DFT results

When the etch step (*O)Si(CH3)3 + H2O(g) → *OH + Si(CH3)3(OH)(g) (H2O breaking the last Si-O back bond) on α-cristobalite SiO2(101) with 4.9 single silanols per nm² (1.63 nm² cell) is calculated with r2SCAN+rVV10, the slab HOMO energy vs. vacuum after reaction, with any gas-phase product removed is -8.33 eV, the vacuum-aligned lowest unoccupied level of the product slab, free of gaseous products is -1.62 eV and the post-reaction outward dipole of the simulation cell minus that of the pre-reaction surface (any gas-phase product excluded) is -0.24 e Å.
When the reaction BH3(g) + Cl* → BH2* + HCl(g) (exchange with a surface group; the two bonds swap partners) at a surface Si atom on Cl-passivated Si(001)-2×1 (2.36 nm² supercell) is calculated with r2SCAN+rVV10 (remark: its k-points omit Γ, so the gap may be too wide), the vacuum-referenced highest occupied level of the unreacted slab is -6.37 eV, the pre-reaction slab LUMO (vs. vacuum) is -4.53 eV and the energy of the slab's highest occupied state with respect to vacuum after reaction and desorption of any gaseous byproduct is -6.32 eV.